At the r2SCAN level, CoLuScSi2 [C2/m] shows a density of electronic states at ε_F of 0.45 per eV per atom. At the r2SCAN level, Au4Ca3Zn2 [C2/m] shows a density of electronic states at ε_F of 0.47 per eV per atom.